Simulation summary

At the r²SCAN level, the Na-Tm-Pb compound NaTmPb$_2$ (P4/mmm, tetragonal) shows a mean atomic volume of 27.7 A^3/atom.
According to r²SCAN+rVV10, cesium niobium selenide (CsNbSe$_3$) (Cmc2$_1$, orthorhombic) has a net spin moment of 0.00 μB/atom.
According to r²SCAN, harmonic, BCuO$_2$ delafossite has a minimum optical phonon frequency at q = 0 (r2SCAN, imaginary given as negative) of -306 cm-1, a highest Γ-point phonon frequency without LO-TO splitting (r2SCAN) of 920 cm-1, a lowest r2SCAN vibrational frequency among modes that double the unit cell (negative for an imaginary mode) of -318 cm-1, a r2SCAN imaginary soft-mode frequency (most negative value, 0 if none) of -366 cm-1 and an upper limit of the r2SCAN phonon spectrum of 1093 cm-1.
According to r²SCAN+D4, CN$_2$Zn (C2/c, monoclinic) has an E$_f$ of -0.13 eV per atom.
According to r²SCAN+rVV10, the Na-Pd-In compound NaPdIn$_2$ (P4/mmm, tetragonal) has a net spin moment of 0.00 μB/atom.
At the r²SCAN level, the Li-Cd-Al compound Li$_2$Cd$_2$Al (R$\bar{3}$m, rhombohedral) shows a solar absorption efficiency of a flat surface of 34 %, a plasmonic FOM (−Re ε/Im ε) at 350 nm of 1.36, a reflectance (350 nm) of 73 %, a daylight transmittance at a film thickness of 10 nm of 18 %, a reflectance contrast between polarisations at 350 nm of 6 points and a median-to-maximum ratio of the plasma frequencies along the three principal axes of 1.
According to GGA-PBEsol, the Li-Au-Sn compound Li$_5$Au$_8$Sn$_3$ (Pm$\bar{3}$m, cubic) has a mean atomic volume of 16.7 A^3/atom.
According to r²SCAN, sodium calcium rhodium silicide (Na$_2$CaRhSi) (P4/nmm, tetragonal) has a mean atomic volume of 27.2 A^3/atom.
According to HSE, C$_2$Cs$_2$MgO$_6$ (R$\bar{3}$m, rhombohedral) has a calculated smallest valence-to-conduction band separation at the same k-point of 5.45 eV.
At the phonons at Γ and the response to a field (r²SCAN+rVV10) level, lithium bismuth telluride (LiBiTe$_2$) (R$\bar{3}$m, rhombohedral) (temperature: 300, carriers: holes, doping: 19) shows a DC dielectric constant specified in the AMSET settings of 101.4 and an effective polar-optical-phonon (POP) energy of 22 meV.
At the r²SCAN+rVV10 level, NaCaBe4As4 (Cmmm) shows a lowest plasma energy E$_p$ over electric-field directions of 0.83 eV, a solar absorption efficiency of a flat surface of 57 %, a plasmonic FOM (−Re ε/Im ε) at 633 nm of 0.00, a reflectance (633 nm) of 12 %, a daylight transmittance at a film thickness of 10 nm of 81 % and a reflectance contrast between polarisations at 633 nm of 29 points.
At the HSE level, TlSbS2 (Cm) shows a calculated VBM–CBM gap of 0.72 eV. Measurements on TlSbS2 (P-1) find a band gap of 1.56 eV (300 K, indirect, reflectivity).
According to HSE, Br$_6$GeMgRb$_2$ (Pc, monoclinic) has a calculated VBM–CBM gap of 2.67 eV.
According to Boltzmann equation in PET-MAD, on a structure that the potential relaxed and DFT didn't, CF$_3$LiSc$_2$ (P6$_3$/mmc, hexagonal) (temperature: 300) has an off-diagonal fraction κ$_{OD}$/κ$_L$ at 300 K (phonon Boltzmann transport, MLFF) of 7 %, a Γ$_{4ph}$/Γ$_{total}$ of heat-carrying modes (300 K, BTE, ML potential) of 9 % and a phonon mean free path at 50% cumulative lattice thermal conductivity at 300 K (BTE, machine-learning potential) of 8.1 nm.
According to Boltzmann equation in r²SCAN, schiavinatoite (BNbO$_4$) (temperature: 300, grain: 20) has an isotropic average of the lattice thermal conductivity tensor at 300 K (Boltzmann transport, r2SCAN meta-GGA) of 38.36 W/m·K and a r2SCAN lattice thermal conductivity at 300 K for a grain size of 20 nm of 9.7 W/m·K.
At the r²SCAN+rVV10 level, potassium scandium oxide (KScO$_2$) (P6$_3$/mmc, hexagonal) shows a mean atomic volume of 13.5 A^3/atom.
At the r²SCAN level, As$_6$HfK$_2$O$_{12}$ (P2$_1$/c, monoclinic) shows a mean atomic volume of 19.5 A^3/atom.
At the r²SCAN level, sodium tin phosphide (NaSnP) (R3m, rhombohedral) shows a mean atomic volume of 25.8 A^3/atom.
According to r²SCAN+rVV10, rubidium thallium telluride (RbTl$_4$Te$_3$) (P4/mmm, tetragonal) has a net spin moment of 0.00 μB/atom.
According to HSE, LaTi2O5F (Cm) has a calculated VBM–CBM gap of 4.81 eV.
At the r²SCAN+rVV10 level, YBrF (P4/nmm) (remark: the magnetic order is undecided) shows a maximum local magnetic moment of 0.29 μ_B, a μ_0M_s of 0.00 T, a magnitude of the spin polarisation of the Fermi-level density of states of 0.0 % and a ferromagnetic stabilization energy relative to the lowest competing magnetic order of -2 meV per magnetic atom.
According to r²SCAN+rVV10, ThSbAs (P4/nmm) has a net spin moment of 0.00 μB/atom.
According to PBEsol, from the optical spectrum, Ba8Pt3As (P-3m1) (wavelength: 633, thickness: 200) has an ω$_p$,intra of 1.56 eV.
According to r²SCAN, ytterbium yttrium antimonide (Yb$_2$Y$_2$Sb$_3$) (I2$_1$3, cubic) has a net spin moment of 0.14 μB/atom.
At the HSE level, alpha-O$_4$SrU shows a calculated smallest valence-to-conduction band separation at the same k-point of 3.90 eV.
According to r²SCAN+rVV10, Ac$_3$B$_2$La$_3$N$_7$ (Cm, monoclinic) has a theoretical density of 8.05 g/cm3, a decomposition energy ΔE$_d$ (compound minus competing phases) of 6 meV/atom, an atomization energy per atom of 6.20 eV per atom and a density of states at the Fermi energy of 0.08 per eV per atom.
According to HSE, indium fluoride (InF$_3$) (R$\bar{3}$c, rhombohedral) has a calculated VBM–CBM gap of 6.45 eV. Experiment gives it a band gap of 8.2 eV.
According to HSE, scheelite-type CaO$_4$Se has a calculated smallest valence-to-conduction band separation at the same k-point of 5.83 eV.
According to GGA-PBEsol, thorium tin selenide (ThSnSe) (P4/nmm, tetragonal) has an e-ph-limited resistivity at 300 K, minimised over current direction of 8.20 μΩ cm, a resistivity anisotropy ρ$_{max}$/ρ$_{min}$ of 14.43, a phonon contribution to the electrical resistivity at 77 K (Ziman formula) of 2.09 μΩ cm, a temperature coefficient of the phonon-limited resistivity at 300 K of 0.35 % per K, a Drude scattering time τ at 300 K of 21.0 fs and a Drude plasma frequency ω$_p$ from PBEsol of 4.43 eV.
According to HSE, GeO$_3$Sn (R$\bar{3}$, rhombohedral) has a calculated VBM–CBM gap of 3.70 eV.
According to optB86b-vdW, double perovskite AgBr$_6$Cs$_2$Tl has an E$_f$ of -1.07 eV per atom.
According to r²SCAN, thallium iron selenide (TlFeSe$_2$) (I$\bar{4}$m2, tetragonal) has an E$_f$ of -0.43 eV per atom.